We ran r2SCAN meta-GGA on Si: the Si(001) surface with 1 Hf, 1 N and 1 H added, and 1 Si removed, structure 313e13 and found that its energy relative to the starting structure is -1.29 eV.